SiH adlayer on the Ru(10-15) surface, 1.35 nm² cell
functional: RPBE//rev-vdW-DF2
mean formation energy per adsorbate (0.7 per nm², against SiH4(g) and H2(g)): -2.06 eV
mean formation energy per adsorbate (5.9 per nm², against SiH4(g) and H2(g)): -1.85 eV
mean formation energy per adsorbate (8.9 per nm², against SiH4(g) and H2(g)): -1.58 eV
mean formation energy per adsorbate (10.3 per nm², against SiH4(g) and H2(g)): -1.52 eV
mean formation energy per adsorbate (11.8 per nm², against SiH4(g) and H2(g)): -1.47 eV
mean formation energy per adsorbate (13.3 per nm², against SiH4(g) and H2(g)): -1.27 eV

Si-terminated C49-TiSi2(021) (lattice parameters a < c < b) covered with atomic iodine, 1.36 nm² cell
functional: rev-vdW-DF2
remark: not checked against measurements
mean formation energy per adsorbate (0.7 per nm², against I2(g)): -1.70 eV
mean formation energy per adsorbate (1.5 per nm², against I2(g)): -1.69 eV
mean formation energy per adsorbate (2.2 per nm², against I2(g)): -1.66 eV
mean formation energy per adsorbate (2.9 per nm², against I2(g)): -1.59 eV
mean formation energy per adsorbate (3.7 per nm², against I2(g)): -1.55 eV
mean formation energy per adsorbate (5.9 per nm², against I2(g)): -1.47 eV